Simulation summary

At the PBEsol level, Cs2CaCd2S4 in C2/m shows a formation energy of -1.22 eV/atom.
According to HSE06, CsAg3Se2 in C2/m has a formation energy of -0.54 eV/atom.